## monoclinic P21/c ZrO2 with 6.25% cation-site Lu doping and 1.56% of O sites vacant for charge compensation, εxx = εyy = +2% referred to the polar phase's (001) plane, this phase's own lowest-energy orientation, one SQS realization, Zr30Lu2O63
DFT (LDA) results
remark: not checked against measurements
ΔE relative to the polar Pca2_1 film: -66.0 meV per formula unit

## (Al, Ta) co-doped monoclinic ZrO2 (P21/c) with 6.25% Al and 6.25% Ta on the cation sites, εxx = εyy = -2% referred to the polar phase's (001) plane, this phase's own lowest-energy orientation, one SQS realization, Zr28Al2Ta2O64
DFT (LDA) results
remark: not checked against measurements
ΔE relative to the polar Pca2_1 film: -34.9 meV per formula unit